First-principles data

compound  theory  remark  site-to-site jump frequency per path along the easiest direction at 25 °C [s⁻¹]  site-to-site jump frequency per path along the easiest direction at 100 °C [s⁻¹]  site-to-site jump frequency per path along the easiest direction at 250 °C [s⁻¹]  site-to-site jump frequency per path along the easiest direction at 400 °C [s⁻¹]
a single Zr adatom on Ir(100)  transition-state theory on PBEsol with r²SCAN+rVV10's prefactor  the same calculation in r2SCAN+rVV10 missed its lab check on barriers  1.1e-06  0.0053  86  19000